Simulation summary

| crystal | space group | method | remark | result |
|---|---|---|---|---|
| La6IrCl11 | C2/m | r²SCAN+rVV10 | - | energy separation ΔE to the next valence band 0.15 eV |
| Ba2 Bi1 Cu1 O6 | I4/mmm | DFT (r2SCAN) | - | colour parameter L* 60; a* coordinate in CIELAB color space 3; yellowness (b*) 17; C* (CIELAB color) 17 |
| Ag6 Mg1 Zn5 | Cmmm | DFT (r2SCAN) | - | unscreened Drude plasma frequency ħω_p 8.34 eV; minimum unscreened plasma energy over polarizations 8.11 eV; quasi-static Q$_{LSPR}$ (−ε$_{1}$/ε$_{2}$) at 633 nm 3.0; solar absorptance of an opaque sample 18 %; daylight transmission at 10 nm thickness 43 %; hyperbolic spectral bandwidth Δ(ħω) 0.00 eV |
| Fe8 Mn1 Sc3 | R3m | DFT (r2SCAN) | - | net magnetization 1.63 μB/atom |
| Co1 Ru1 Sc1 Ta1 | P4mm | DFT (r2SCAN) | - | average Bader volume of Sc 10.4 Å^3; average Bader volume of Ta 14.1 Å^3; average Bader volume of Co 17.2 Å^3; average Bader volume of Ru 20.9 Å^3 |
| Cu1 Ir2 Zr1 | P4/mmm | DFT (r2SCAN) | metallic, and in good metals electrons carry most of the heat | Wiedemann–Franz estimate of κ$_{e}$ at T = 300 K 32 W/(m·K); Pugh's ductility index (B/G) 2.28; longitudinal sound velocity 4.99 km s⁻¹; speed of sound (transverse waves) 2.63 km s⁻¹; mean sound speed 2.94 km s⁻¹; characteristic Debye temperature Θ 354 K; minimum lattice contribution to the thermal conductivity 0.94 W/(m·K) |
| CrVSe4 | P-6m2 | r²SCAN+rVV10 | - | rigidity modulus 23.7 GPa; modulus of elasticity in tension 59.4 GPa; transverse contraction ratio 0.26; calculated density 5.67 g/cm^3; bulk modulus 32.8 GPa; universal anisotropy factor A$_{U}$ 3.7 |
| Cl1 Cs6 F2 H3 | C2/m | r²SCAN+rVV10 shifted to the HSE06 gap | - | zero-frequency electronic refractive index 1.63; optical dielectric constant 2.65; refractive index n (λ = 589 nm) 1.66; long-wavelength birefringence 0.005; birefringence Δn at 589 nm 0.006; Abbe value 28 |
| Co3Si2O5(OH)4 | P31m | r²SCAN+U+rVV10 | - | highest spin moment in any atom-centred sphere 2.60 Bohr magnetons |
| Cd1 F6 Mg1 Rb2 | Fm-3m | DFT (r2SCAN) | - | rigidity modulus 36.4 GPa; modulus of elasticity in tension 93.3 GPa; transverse contraction ratio 0.28; calculated density 4.65 g/cm^3; bulk modulus 71.1 GPa; universal anisotropy factor A$_{U}$ 0.15 |
| Sr2PdIn2 | C2/m | DFT (r2SCAN) | - | reflectivity at 450 nm 52 %; reflectivity at 550 nm 61 %; reflectivity at 633 nm 63 %; reflectivity at 650 nm 62 % |
| Ca2 Ir1 Ni3 | R-3m | DFT (r2SCAN) | - | Ni–Ni nearest-neighbor distance 2.54 Å; Ni–Ir nearest-neighbor distance 2.56 Å; Ca–Ir nearest-neighbor distance 2.98 Å |
| Mg4AuZn | I422 | DFT (r2SCAN) | - | maximum ρλ over the transport axes 12.6 ×10⁻¹⁶ Ω m² |
| NaLi2AgS2 | Ibam | DFT (r2SCAN) | - | average Bader volume of Na 9.4 Å^3; average Bader volume of Li 3.7 Å^3; average Bader volume of Ag 25.8 Å^3; average Bader volume of S 35.5 Å^3 |
| S2 Zr1 | C2/m | DFT (r2SCAN) | - | ⟨q$_{Bader}$⟩(Zr) 2.21 e; ⟨q$_{Bader}$⟩(S) -1.11 e |
| C13H9Fe2NO6S | P-1 | r²SCAN+rVV10 | - | ⟨q$_{Bader}$⟩(N) -1.31 e; ⟨q$_{Bader}$⟩(H) 0.08 e; ⟨q$_{Bader}$⟩(Fe) 0.87 e; ⟨q$_{Bader}$⟩(C) 0.49 e; ⟨q$_{Bader}$⟩(O) -1.20 e; ⟨q$_{Bader}$⟩(S) -0.27 e |
| Mn1 Pa2 S6 Tl2 | C2/m | r²SCAN+rVV10 | - | magnitude of the Mn spin magnetic moment with spin-orbit coupling 4.38 Bohr magnetons; magnitude of the Pa spin magnetic moment with spin-orbit coupling 0.76 Bohr magnetons; net μ$_{spin}$ (SOC) 3.16 μB per formula unit |
| C$_{19}$H$_{24}$Cl$_{2}$N$_{2}$O$_{9}$ | P1 | r²SCAN+rVV10 shifted to the HSE06 gap | - | zero-frequency electronic refractive index 1.69; optical dielectric constant 2.86; refractive index n (λ = 589 nm) 1.73; long-wavelength birefringence 0.183; birefringence Δn at 589 nm 0.223; Abbe value 22 |
| Ca1 O4 Se1 | P6$_{4}$22 | r²SCAN shifted to the HSE06 gap | - | n(E ⊥ c) at 589 nm 1.61; refractive index for 589 nm light polarised parallel to the c-axis 1.68 |
| B2 C1 Th1 | R-3m | DFT (r2SCAN) | - | λ$_{dip}$ (reflectance) 740 nm; dip reflectance 43 % |
| MnNi2Rh3 | Cmmm | DFT (r2SCAN) | - | Mn 3d PDOS at E$_{F}$ (states/eV/Mn atom) 0.37; Ni 3d PDOS at E$_{F}$ (states/eV/Ni atom) 1.04; Rh 4d PDOS at E$_{F}$ (states/eV/Rh atom) 1.15 |
| La6Bi3SbTe2 | C2/m | r²SCAN+rVV10 | - | maximum ρλ over the transport axes 30.9 ×10⁻¹⁶ Ω m² |
| Cl6 Na1 Rb1 U1 | P-31c | hybrid DFT (HSE06) | - | maximum magnitude of the atomic-sphere moment μ(U) 1.88 Bohr magnetons |
| C$_{2}$H$_{8}$NO$_{5}$P | P2$_{1}$/c | r²SCAN+SOC | - | valence-band spin splitting 0.00 meV; linear spin-splitting coefficient for holes 0.00 eV Å; SOC-induced conduction-band spin splitting 0.00 meV; linear spin-splitting coefficient of the conduction band 0.00 eV Å |